First-principles data

Compound & System & Functional & Remark & Result \\
\hline
non-crystalline In-Zn oxide of metal composition In:Zn = 1:5 & O atom (bonded to 4 Zn at 1.94 to 2.03 Å), pristine structure from quench run 4 & DFT (r2SCAN) & such values missed their lab check; a learned potential made the glass & quadrupole coupling C_Q of ¹⁷O -2.07 MHz; field-gradient asymmetry η 0.25 \\
amorphous In-Ga-Zn oxide (In:Ga:Zn = 5:1:6) & O atom (bonded to 1 In and 2 Zn at 1.86 to 2.12 Å), defect-free, quenched sample 5 & HSE06 on r2SCAN geometries & such values missed their lab check; a learned potential made the glass & quadrupole coupling C_Q of ¹⁷O 5.20 MHz \\
amorphous In-Ga-Zn oxide (In:Ga:Zn = 1:4:1) & O atom (bonded to 1 In and 3 Ga; 3.46 Å from the defect) at an O vacancy (charge +2; the missing O was bonded to 1 In and 2 Ga; nearest metals Ga at 2.6 Å, In at 2.6 Å, Ga at 2.8 Å, Ga at 3.0 Å and Ga at 3.2 Å) & DFT (r2SCAN) & such values missed their lab check; a learned potential made the glass; the sign means little, as η is near 1 & quadrupole coupling C_Q of ¹⁷O -3.40 MHz; field-gradient asymmetry η 0.99 \\
amorphous In-Zn oxide (In:Zn = 1:1) & O atom (bonded to 4 In at 2.08 to 2.44 Å), defect-free, quenched sample 7 & DFT (r2SCAN) & such values missed their lab check; a learned potential made the glass & quadrupole coupling C_Q of ¹⁷O -2.12 MHz; field-gradient asymmetry η 0.62 \\